DFT results

- ZrGeTeSe3 (space group Cmc21): r²SCAN+rVV10 average on-site harmonic force constant for zirconium 194 N/m, average on-site harmonic force constant for germanium 140 N/m, average on-site harmonic force constant for tellurium 116 N/m, average on-site harmonic force constant for selenium 115 N/m
- potassium iron fluoride K₂FeF₅ (space group C2/m): r²SCAN+U average on-site harmonic force constant for potassium 42 N/m, average on-site harmonic force constant for iron 353 N/m, average on-site harmonic force constant for fluorine 102 N/m